First-principles data

Compound, Space group, System, Method, Remark, Result
glassy InGaZnO4, -, "O atom (bonded to 1 In and 2 Ga; 3.04 Å from the defect) at interstitial H (charge -1; as H on metal; nearest metals Ga at 1.9 Å, In at 1.9 Å, Ga at 3.2 Å, Ga at 3.2 Å and Ga at 3.4 Å)", HSE06 on r²SCAN geometries, "such values missed their lab check; a learned potential made the glass; usually not the lowest form at this charge; includes a lasting rearrangement of the glass; the sign means little, as η is near 1", quadrupole coupling C_Q of ¹⁷O 3.54 MHz
a-Si3N4 with 4.3 NH2 sites and 4.3 NH sites per nm² of surface, -, "Cl atom (bonded to B; one of 3 alike) of intact adsorbed BCl3, surface concentration Γ = 0.86 nm⁻²", r²SCAN ΔSCF on r²SCAN+rVV10 geometries, "not checked against measurements; one small patch, and a learned potential made the glass; the surface is metastable, as it has a lower form", core-level Cl 2p3/2 binding-energy shift (relative to Cl bonded to B in gaseous BCl3) -4.02 eV; initial-state part of the Cl 2p3/2 shift (relative to Cl bonded to B in gaseous BCl3) -2.68 eV; final-state (screening) part of the Cl 2p3/2 shift (relative to Cl bonded to B in gaseous BCl3) -1.34 eV
vapor-phase conversion of RhCl(PF3)2 and SiH3 into Rh(PF3)2 and SiH3Cl by an abstraction mechanism, -, -, CCSD(T)//ωB97X-D3(BJ), the same calculation in ωB97M-V missed its lab check on transition metals' reaction enthalpies, reaction enthalpy at 298 K -84.8 kJ/mol
zinc monoselenide, F-43m, "substitutional Cl solute on the Se site at a coherent (111) twin boundary, rotation twin, q = +1", r2SCAN, not checked against measurements, "segregation energy (on the site nearest the fault plane, negative if bound, from the side of the polar fault on which the guest's energy is lower) -0.014 eV"
single gas-phase pair of neutral Tl and Pb atoms, -, "vs. Ecm, classical scattering on the repulsive part of V(r), lowest state found", scalar-relativistic PBE0, not checked against measurements, momentum-transfer cross section (at 100 eV) 6.33 Å²; momentum-transfer cross section (at 300 eV) 4.25 Å²; momentum-transfer cross section (at 1000 eV) 2.52 Å²; momentum-transfer cross section (at 3000 eV) 1.44 Å²
bare Ru(0001) versus amorphous SiO2 with 4.1 OH per nm², -, "initial uptake of tricarbonyl(trimethylenemethane)ruthenium after the inhibitor C6H6 (100 Pa; a full layer wherever it stays), precursor at 10 Pa", transition-state theory on optB88-vdW//r²SCAN+rVV10 (no better than guessing on published processes), "r2SCAN+rVV10 missed its lab check on sticking probabilities; first steps on ideal surfaces, not a film's selectivity; one patch of a glass that a learned potential made; the reference surface relaxed to a lower form; the slab has a lower form; this approach missed its lab check on selectivity; uptake on Ru(0001) is rough", log10 of the uptake rate on Ru(0001) over that on SiO2 (150 °C) -5.7
bond scission of adsorbed CH2CCH that gives CH2CC* and H* on molybdenum (111), -, -, rev-vdW-DF2, this method missed its lab check, activation barrier from the adsorbed reactant 0.53 eV
elemental ruthenium, P6_3/mmc, "unsupported 0.85-nm-thick nanosheet with (0001) faces, made, 4 monolayers, 300 K, transport along [11-20]", PBEsol on rescaled r²SCAN geometries, not checked against measurements, ballistic conductance per width (Fermi level shifted by -0.2 eV) 19.9 G₀/nm; ballistic conductance per width (Fermi level shifted by -0.1 eV) 19.6 G₀/nm; ballistic conductance per width (Fermi level shifted by +0.1 eV) 20.1 G₀/nm; ballistic conductance per width (Fermi level shifted by +0.2 eV) 17.9 G₀/nm